First-principles data

At the r²SCAN level, neutral V_Pt (site 2 of 3) in Pt5Al (P4/mmm, No. 123) (54-atom supercell) shows an electronic DOS in a window of about ±0.4 eV centered on the Fermi energy of 0.922 states/eV per atom. At the r²SCAN level, Ge_Ni (site 1 of 2) in T′-La-438 (1 in every 6 substituted) (remark: doubtful: the cells may be in different spin or electronic states, so their differences needn't come from the stated change) shows an energy of substitution of -0.3 eV.